DFT results

With DFT (PBEsol), we obtain for CuCo2Ru in C2/m (+3.6% uniaxial strain along [010], other dimensions held) (remark: not the ground state; doubtful) an E(ε) − E(0) of 15.82 meV atom⁻¹. With MACE-MPA-0+D3(BJ) (machine-learned potential), we obtain for Mo3WS8 in Pmm2 (+1.5% biaxial strain in the (010) plane) an E(ε) − E(0) of 8.469 meV atom⁻¹ and a mean in-plane stress (negative in compression) of 4.899 GPa. Calculations on c-BN (+2.4% uniaxial strain along [110], other dimensions held) with DFT (r2SCAN) yield an E(ε) − E(0) of 9.664 meV atom⁻¹ and a σ (uniaxial, tension positive) of 21.32 GPa. With MACE-MPA-0 (machine-learned potential), we obtain for PbSn2Si in Pmm2 (-0.75% biaxial strain in the (001) plane) an E(ε) − E(0) of 0.389 meV atom⁻¹ and a mean in-plane stress (negative in compression) of -0.258 GPa.